First-principles data

crystal; space group; functional; energy of mixing from GaP and AlP in the F-43m structure [meV/atom]
AlGa3P4; P-43m; PET-MAD-S 1.6+D3(BJ) (machine-learned potential); 1.577